Simulation summary

When the reaction Ru(cymene)* + O* → Ru* + cyclo[C(CH(CH3)2)CHCHC(CH3)(O)CHCH]* on Ru(10-15) (cymene: p-cymene) is calculated with harmonic transition-state theory on r²SCAN+rVV10//rev-vdW-DF2 (remark: the same calculation in rev-vdW-DF2 missed its lab check on barriers; an adsorbate's ring lies on the surface, and has nearly left its metal; only an estimate, as no saddle converged), the log10 of the forward rate constant in s⁻¹ at 200 °C, per site at unit coverages is -21.8, the log10 of the forward rate constant in s⁻¹ at 300 °C, per site at unit coverages is -15.8 and the log10 of the forward rate constant in s⁻¹ at 400 °C, per site at unit coverages is -11.6.
We ran harmonic transition-state theory on optB88-vdW//rev-vdW-DF2 on the dissociation of adsorbed CHCCHCHCHCC into adsorbed CCCHCHCHCC and H on Rh(100) (remark: the same calculation in rev-vdW-DF2 missed its lab check on barriers) and found that its log10(k$_f$/s⁻¹) at 200 °C is 4.0, its log10(k$_f$/s⁻¹) at 300 °C is 5.7, its log10(k$_f$/s⁻¹) at 400 °C is 6.8 and its common logarithm of the rate constant of the back reaction in s⁻¹ per site, at 300 °C and unit coverages is 7.2.
We ran harmonic transition-state theory on r²SCAN+rVV10//rev-vdW-DF2 on the elementary step HCHO(ads) → HCO(ads) + H(ads) on Mo(110) at a toluene precoverage of 1.1 nm⁻² (surface cell area 1.75 nm²) (remark: the same calculation in rev-vdW-DF2 missed its lab check on clean surfaces' barriers) and found that its log10(k$_f$/s⁻¹) at 200 °C is 9.8, its log10(k$_f$/s⁻¹) at 300 °C is 10.4, its log10(k$_f$/s⁻¹) at 400 °C is 10.8 and its common logarithm of the rate constant of the back reaction in s⁻¹ per site, at 300 °C and unit coverages is 4.9.
We ran harmonic transition-state theory on RPBE//rev-vdW-DF2 on Al(N(CH$_3$)$_2$)Cp* → Al(N(CH$_3$)$_2$)* + Cp* on Al/Ru-terminated RuAl(110) (* = adsorbed) (remark: an adsorbate's ring lies on the surface, and has nearly left its metal) and found that its log10(k$_f$/s⁻¹) at 200 °C is 13.0, its log10(k$_f$/s⁻¹) at 300 °C is 13.1 and its log10(k$_f$/s⁻¹) at 400 °C is 13.1.